According to LAK on r2SCAN geometries, an O atom (bonded to 2 In and 2 Zn; 2.84 Å from the defect) at an O vacancy holding one H (charge +1; as H on metal; the missing O was bonded to 1 In and 3 Zn; nearest metals Zn at 1.9 Å, In at 1.9 Å, Zn at 2.1 Å, Zn at 2.6 Å and Zn at 3.3 Å) in amorphous In-Zn oxide (In:Zn = 1:1) (remark: such values missed their lab check; a learned potential made the glass) has a quadrupole coupling C_Q of ¹⁷O of -2.74 MHz. According to ωB97X-D3(BJ), gaseous Ru(CO)5 (name: pentacarbonylruthenium) has a Ru-C distance (center to ligand) of 1.947 Å, a smallest C-Ru-C angle of 90 degrees and a largest C-Ru-C angle of 180 degrees. At the HSE06 on r2SCAN+rVV10 geometries level, Zn+Ti co-substituted GaN in the zinc blende structure (cation site fractions: Zn 12.5%, Ti 12.5%) (zero external stress, random alloy modelled by one Ga36Zn6Ti6N48 SQS) (remark: not checked against measurements) shows a highest filled level relative to the wurtzite phase's (aligned at the anions) of -0.27 eV and a lowest empty level relative to the wurtzite phase's (aligned at the anions) of 0.29 eV. According to r2SCAN+rVV10, a surface O atom (bonded to 2 Zn, and to Zr of the adsorbate; 0.2 Å below the adsorbate-free surface's top heavy atom) beside the adsorbed product of the step O-ZrCl3* + H2O → O-ZrCl2(OH)* + HCl (earlier: ZrCl4 binds at O-H and loses Cl as HCl) on amorphous InGaZnO4 with a surface OH density of 6.9 nm⁻² (adsorbed at a surface density of 0.86 × 10¹⁴ per cm²) (remark: one small patch, and a learned potential made the glass; the surface is metastable, as it has a lower form; the product may have lower forms) has a shortest bond length O-Zn of 1.96 Å, a longest bond length O-Zn of 1.97 Å and a bond length O-Zr (to the adsorbate) of 1.95 Å. According to ωB97M-V/C-PCM//B3LYP-D4, the aqueous hydrolysis of the silicon model compound Si(OH)3-SiH3 at the Si-Si bond (extra explicit H2O: 3, medium: pure water, mechanism: associative) (remark: this method missed its lab check) has a Gibbs energy barrier at 25 °C (largest rise from the reactants or any minimum reached first) of 103.9 kJ/mol and a log10 of the Eyring rate per bond in s⁻¹ (25 °C, in pure water) of -5.4. At the r2SCAN-D4//ωB97X-D3(BJ) level, gaseous InF2Br (name: bromodifluoroindium) (remark: not checked against measurements) shows a vertical ionization energy of 11.51 eV, an adiabatic ionization energy of 10.99 eV, a vertical electron affinity of 1.36 eV, an adiabatic electron affinity of 2.53 eV and an anion vertical detachment energy of 3.46 eV. At the r²SCAN level, a substitutional Cl impurity at the Si site in tungsten silicide [I4/mmm] (remark: not checked against measurements) shows a formation energy relative to that of Cl's most stable site (extreme W-rich limit, where a native defect costs no energy) of 0.00 eV, a formation energy relative to that of Cl's most stable site (extreme Si-rich limit, where a native defect costs no energy) of 2.47 eV and a formation energy relative to that of Cl's most stable site (chemical potentials midway between their two extremes) of 0.00 eV. According to transition-state theory on r2SCAN+rVV10, the reaction [CH3O]* + Ru(PhEt)(Et-chd) → [CH3O]Ru(PhEt)* + Et-chd (Ru(PhEt)(Et-chd) = (1-ethyl-1,4-cyclohexadiene)(ethylbenzene)ruthenium) at a full inhibitor layer of trimethoxy(propyl)silane (bound by Si(nPr)(OMe)3 → SiC5H13O2* + CH3O*; 1.7 per nm²) on TiN (100), bare (A = 1.78 nm², P = 10 Pa) (remark: not checked against measurements; a spectator ligand has slipped on or left its metal; from a constrained structure, not a true saddle; with estimated vibrations) has a log10 of the reverse rate constant in s⁻¹ (250 °C) of -4.1 and a log10 of the reaction probability per collision (250 °C) of -22.4.